Computed values

With transition-state theory on rev-vdW-DF2//r2SCAN+rVV10, we obtain for MoO2Cl2 adsorbed on a full inhibitor layer of isopropanol (bound by iPrOH → C3H7O* + ½ H2; 3.9 per nm²), less one molecule per cell, on bare Mo(110) surface (1.54 nm² cell, gas at 10 Pa) (remark: not checked against measurements; the inhibitors move aside, over an unknown barrier; with estimated vibrations) a log10(θ) at adsorption-desorption equilibrium for the intact molecule, 400 °C, reactions ignored of 0.0. With HSE06 on r2SCAN geometries, we obtain for a Zn atom (bonded to 5 O; 3.29 Å from the defect) at an O vacancy holding one H (charge +1; as H on metal; the missing O was bonded to 2 In and 2 Zn; nearest metals In at 2.1 Å, Zn at 2.2 Å, Zn at 2.6 Å, In at 2.6 Å and Zn at 3.3 Å) in amorphous indium zinc oxide with an atomic In:Zn ratio of 2:1 (remark: such values missed their lab check; a learned potential made the glass) a ⁶⁷Zn C_Q of 19.0 MHz. With rev-vdW-DF2 on r2SCAN+rVV10 geometries, we obtain for the reaction Si-CH3 + HBr → Si-Br + CH4 of one molecule with one Si-CH3 bond in methylated silica glass (SiCOH) with three Si atoms for every two methyl groups (simulation cell Si27C18O45H54) (at one 1.85 Å bond picked as typical, with the attacked Si bonded to 3 O and 1 C, and the leaving C to 3 H and 1 Si at angles of 108°, 112° and 113° to the bond) (remark: not checked against measurements; the glass is a bond-switching model) an insertion energy of the intact molecule from the gas phase to a site beside the bond in the empty glass of -0.30 eV. With r2SCAN+rVV10 on rescaled rev-vdW-DF2 geometries, we obtain for substitutional C at the Si site 0.6 Å below the Co/Si-terminated CoSi(100) surface (C relaxes off the site) (remark: the same calculation in rev-vdW-DF2 missed its lab check on pure metals; the slab may have a lower magnetic state) an E_segr from a like site at 4.4 Å depth to this site (negative if exothermic) of -0.92 eV. Calculations on interstitial Cr in Ge4Se3S (P-1) (an ordered alloy) with r2SCAN+rVV10 with HSE06 band edges (remark: a lower state may be missing; unreliable, as a larger cell changes the relaxation energy greatly) yield a structural relaxation energy after a defect of charge +2 captures an electron of 0.19 eV. With HSE06 + Boltzmann transport with a constant mean free path, we obtain for CoGa5Y (P4/mmm) (r2SCAN structure) (remark: the same calculation in r2SCAN missed its lab check; the mean Hall coefficient's sign depends on the scattering that is assumed) an ordinary Hall coefficient R0 at 295 K in a weak field parallel to a (negative for electron-like carriers) of 1.99 ×10⁻¹⁰ m³/C, a RH (ordinary, B → 0, B ∥ c, T = 295 K, negative if electron-like) of -2.16 ×10⁻¹⁰ m³/C and an ordinary ⟨RH⟩ (295 K, B → 0, orientation average) of 0.609 ×10⁻¹⁰ m³/C. Calculations on wurtzite AlN doped with Zn on 6.25% of cation sites and charge-compensated by vacancies on 2.08% of the N sites (stress-free, one quasi-random Al45Zn3N47 cell, uniform polarization reversal through the layered hexagonal structure) with r2SCAN+rVV10 (remark: this method missed its lab check; real films switch at far lower fields) yield a homogeneous-switching coercive field from the path's steepest slope, forward of 28.9 MV/cm and a theoretical intrinsic coercivity from the steepest slope of the polarization-reversal path, backward of 28.6 MV/cm. Calculations on one Zr atom on free-standing graphene with a divacancy whose 4 rim atoms are replaced by O (at the transition state for passing through) with r2SCAN+rVV10 yield an atom-to-midplane distance of the sheet of 1.23 angstrom, a q_Bader(Zr) of 2.20 e, a m_Hirshfeld(Zr) of 0.00 μB, a total magnetic moment of 0 μB, a distance of closest approach between Zr and O atoms of 1.91 angstrom and a distance of closest approach between Zr and C atoms of 2.13 angstrom. With DFT (r2SCAN), we obtain for an In atom (bonded to 5 O; 3.48 Å from the defect) at an O vacancy holding one H (charge -1; as H on metal; the missing O was bonded to 2 In, 1 Ga and 1 Zn; nearest metals Ga at 2.1 Å, In at 2.1 Å, Zn at 2.4 Å, In at 2.5 Å and In at 3.6 Å) in In-Ga-Zn oxide (amorphous, 3:2:1 metal atomic ratio) (remark: such values missed their lab check, which had only other elements; a learned potential made the glass; metals trap two of the electrons, and in HSE06 such forms are almost never as stable as charge +1; includes a lasting rearrangement of the glass) a C_Q (e²qQ/h) of ¹¹⁵In of -221 MHz and an electric field gradient asymmetry parameter of 0.89. Calculations on the gas-phase dissociation GaMe2(tBu)⁺ → GaMe2⁺ + tBu with ωB97M-V//ωB97X-D3(BJ) (remark: not checked against measurements) yield a dissociation energy (T = 0 K) of 1.11 eV. With PBE0-D3(BJ), we obtain for the gas-phase reaction La(hfac)3 → La(hfac)2 + hfac (hfac: hexafluoroacetylacetonato) (remark: not checked against measurements) a BDE at 298 K of 439.8 kJ/mol and a reaction entropy change at 298 K, 1 bar of 213 J/(mol K). Calculations on an O atom (bonded to 3 Ga; 3.74 Å from the defect) at interstitial H (charge -1; as a hydroxyl; nearest metals Ga at 2.4 Å, Ga at 2.6 Å, Ga at 2.6 Å, Ga at 2.8 Å and Zn at 2.8 Å) in amorphous Ga-Zn oxide (Ga:Zn = 5:1) with DFT (r2SCAN) (remark: not checked against measurements; a learned potential made the glass; it may ionize in a larger cell; metals trap two of the electrons, and in HSE06 such forms are almost never as stable as charge +1; includes a lasting rearrangement of the glass; without the cell's charged background, about 0.2 eV higher per unit of positive charge; with the core hole its sign may differ) yield an initial-state O 1s core-level binding energy shift relative to the O average in the defect-free film of 0.34 eV and an initial-state O 1s core-level shift (CLS) from the same atom's binding energy in the pristine structure of 0.06 eV. With binary-encounter-Bethe (BEB) theory on Hartree-Fock orbitals with an ωB97M-V threshold, we obtain for gaseous HfCl3 (name: hafnium trichloride) (remark: not checked against measurements; Hartree-Fock's electronic state may differ from DFT's) a total ionisation cross section σ_ion for 10 eV electrons of 0.248 Å², a total ionisation cross section σ_ion for 12 eV electrons of 0.483 Å², a total ionisation cross section σ_ion for 15 eV electrons of 1.72 Å², a total ionisation cross section σ_ion for 20 eV electrons of 5.14 Å², a total ionisation cross section σ_ion for 30 eV electrons of 9.28 Å² and a total ionisation cross section σ_ion for 50 eV electrons of 12.4 Å². Calculations on C2H4 adsorbed on bare amorphous InGaZnO4 (coverage 0.86 per nm², intact) with RPBE-D3//r2SCAN+rVV10 (remark: not checked against measurements; one small patch, and a learned potential made the glass; a bond of the surface opens) yield an energy of adsorption, negative when adsorption is favorable of -1.04 eV. Calculations on the reaction Ru(EtCp)(dmpd) → Ru(EtCp)* + dmpd* (Ru(EtCp)(dmpd) = (2,4-dimethylpentadienyl)(ethylcyclopentadienyl)ruthenium) on amorphous Ta2O5 with 4.7 OH per nm² (1.27 nm² cell) with optB88-vdW//r2SCAN+rVV10 (remark: r2SCAN+rVV10 missed its lab check on barriers; a lower path may exist; one patch of a glass that a learned potential made; the slab has a lower form) yield a reaction barrier from the adsorbed state of 2.78 eV and an energy of the transition state with respect to the separated reactants of 1.18 eV. Calculations on Zn_{i} in diamond-cubic germanium (in its lowest form at each charge) with hybrid DFT (HSE06) yield an ε(+2/+1) − E_VBM at ΔV/V = -1.5% (hydrostatic) of 0.059 eV, an ε(+2/+1) − E_VBM at ΔV/V = +1.5% (hydrostatic) of 0.047 eV and a defect level E(+2/+1) − Ev, uniaxially stressed along [110] to +1% strain of 0.006 eV.